DFT results

formula & symmetry & system & method & remark & result \\
\hline
(001) tetragonal Sc$_3$Pt$_2$Au surface & P4/mmm, No. 123 & terminated by half a layer of Au, with Sc beneath & r2SCAN & - & surface energy per unit area 1.41 J m-2 \\
tetragonal BaCuSeF & P4/nmm, No. 129 & point defect Pm$_{\mathrm{Cu}}$ & r2SCAN with HSE06 band edges & 4f levels left out & ε(2+/+) − E$_v$ 1.53 eV; E$_c$ − ε(2+/+) 1.02 eV; ε(+/0) − E$_v$ 1.64 eV; E$_c$ − ε(+/0) 0.91 eV; ε(0/-) − E$_v$ 2.11 eV; E$_c$ − ε(0/-) 0.44 eV \\
(110) trirutile CoTa$_2$O$_6$ surface & - & terminated by 2 O, with O beneath & r2SCAN+U & - & on-site magnetic moment μ of the outermost Co atoms 2.56 Bohr magnetons \\
trigonal RbNaZn$_2$P$_2$ & P-3m1, No. 164 & point defect Ba$_{\mathrm{Rb}}$, growth conditions giving the lowest defect formation energy & r2SCAN with HSE06 band edges & further charges may be stable & defect formation energy at the valence band maximum (q = +1) -0.29 eV; defect formation energy at the valence band maximum (q = 0) 1.04 eV \\